DFT (r2SCAN) run on α-cristobalite silica (space group P41212), zinc replacing silicon, substituted fraction x = 1/8 finished: total spin magnetic moment of the cell = 2 μ_B, largest atomic spin magnetic moment = 0.441 μ_B
DFT-PBEsol run on orthorhombic iron disilicide, chlorine replacing silicon (site 1 of 2), substituted fraction x = 1/16 finished: total spin magnetic moment of the cell = 0.995 μ_B, largest atomic spin magnetic moment = 0.395 μ_B
DFT-PBEsol run on ordered Ba2Si0.5Ge0.5 (space group R-3m), neutral vacant germanium site, 24-atom supercell finished: total spin magnetic moment of the cell = 2 μ_B, largest atomic spin magnetic moment = 0.040 μ_B
HSE06+SOC run on wurtzite indium arsenide (space group P63mc), bismuth replacing indium, substituted fraction x = 1/18 (remark: doubtful) finished: total spin magnetic moment of the cell = 0.000 μ_B
r2SCAN+rVV10 run on B20 cobalt monosilicide, vanadium replacing cobalt, substituted fraction x = 1/16 (remark: doubtful: the moment doesn't fit the electron count, so bands are partly filled on this k-mesh) finished: total spin magnetic moment of the cell = 3.781 μ_B, largest atomic spin magnetic moment = 1.412 μ_B
DFT (r2SCAN) run on Al1 Ga1 N3 Sc1 (space group P63mc), carbon replacing nitrogen (next to 3 Al and 1 Sc), substituted fraction x = 1/18 finished: total spin magnetic moment of the cell = 1 μ_B, largest atomic spin magnetic moment = 0.522 μ_B
mBEEF run on MgZnCo4S8 (space group F-43m), neutral Cu interstitial, 28-atom cell (remark: doubtful: the moment doesn't fit the electron count, so bands are partly filled on this k-mesh) finished: total spin magnetic moment of the cell = 0.665 μ_B, largest atomic spin magnetic moment = 0.290 μ_B
PBEsol+D3(BJ) run on Cs3Bi2Cl9 (cesium nonachlorodibismuthate) (space group P321), cadmium replacing bismuth, substituted fraction x = 1/4 (remark: doubtful: the moment doesn't fit the electron count, so bands are partly filled on this k-mesh) finished: total spin magnetic moment of the cell = 0.556 μ_B, largest atomic spin magnetic moment = 0.046 μ_B
DFT (r2SCAN) run on Cs2 Hg1 Sn1 Te4 (space group I-42m), gold replacing mercury, substituted fraction x = 1/4 finished: total spin magnetic moment of the cell = 1 μ_B, largest atomic spin magnetic moment = 0.174 μ_B
DD-RSH-CAM run on MgCd2Zn3O6 (space group Pm), neutral Cd vacancy (site 2 of 2), 24-atom cell finished: total spin magnetic moment of the cell = 2 μ_B, largest atomic spin magnetic moment = 0.699 μ_B
DFT-PBEsol run on CdS (cadmium sulfide) (space group Pmmn), arsenic replacing sulfur (site 1 of 2), substituted fraction x = 1/12 (remark: doubtful) finished: total spin magnetic moment of the cell = 0.331 μ_B, largest atomic spin magnetic moment = 0.088 μ_B
MS0 run on Al1 Ru1 Ta1 V1 (space group F-43m), neutral vacant tantalum site, 32-atom supercell (remark: doubtful: the moment doesn't fit the electron count, so bands are partly filled on this k-mesh) finished: total spin magnetic moment of the cell = 19.13 μ_B, largest atomic spin magnetic moment = 2.180 μ_B
MS-B86bl run on F1 Li1 Ni1 O4 S1 (space group P-1), lead replacing lithium, substituted fraction x = 1/4 (remark: doubtful) finished: total spin magnetic moment of the cell = 0.292 μ_B, largest atomic spin magnetic moment = 1.629 μ_B
DFT-PBEsol run on HgTeO3 (mercury(II) tellurite) (space group P-1), gallium replacing mercury (5-fold site), substituted fraction x = 1/8 (remark: doubtful: the moment doesn't fit the electron count, so bands are partly filled on this k-mesh) finished: total spin magnetic moment of the cell = 0.670 μ_B, largest atomic spin magnetic moment = 0.086 μ_B
DFT (r2SCAN) run on ferroelectric lithium tantalate, zinc replacing tantalum, substituted fraction x = 1/8 finished: total spin magnetic moment of the cell = 3 μ_B, largest atomic spin magnetic moment = 0.784 μ_B
DFT-PBEsol run on Al1 Cu1 S1 Te1 (space group I212121), cobalt replacing aluminum, substituted fraction x = 1/8 (remark: doubtful: the moment doesn't fit the electron count, so bands are partly filled on this k-mesh) finished: total spin magnetic moment of the cell = 2.583 μ_B, largest atomic spin magnetic moment = 1.749 μ_B